Simulation summary

reaction RuO(chd)* → Ru(chd)* + O* on Ru(10-15), chd: 1,3-cyclohexadiene
functional: rev-vdW-DF2
remark: this method puts whole depositions too far uphill
surface reaction energy ΔE, each adsorbate in its own cell: -0.49 eV

hydroxylated monoclinic ZrO2(-111) with 4.5 bridging OH nm⁻², reaction EtOH → OEt* + H* (by O-H scission; EtOH = ethanol), lateral cell area: 1.33 nm²
functional: ωB97M-V//r²SCAN+rVV10
remark: not checked against measurements
reaction energy to the adsorbed products, relative to the separated reactants: -0.97 eV

hydroxylated α-Al2O3(0001) with 15.3 bridging OH/nm², reaction O-AlMe2* + O3 → O-AlMe(CH2-OOOH)* (oxidant's insertion; following O-H* + AlMe3 → O-AlMe2* + CH4; the grafted Al is bonded to one O and one OH of the surface), 1.37 nm² slab cell
functional: rev-vdW-DF2//r²SCAN+rVV10
remark: not checked against measurements; other bonds change too
reaction energy from separated reactants to product: -2.36 eV

otherwise H-covered Si(110), reaction Cl* + H* → HCl(g) (recombinative desorption) at two top atoms that surface each other across a trough (Si-Cl and Si-H), 1.25 nm² cell
functional: rev-vdW-DF2//r²SCAN+rVV10
remark: not checked against measurements
energy of reaction to the separated products: 3.07 eV
pre-desorption reaction energy (to adsorbed products): 2.83 eV
E_des (product): 0.24 eV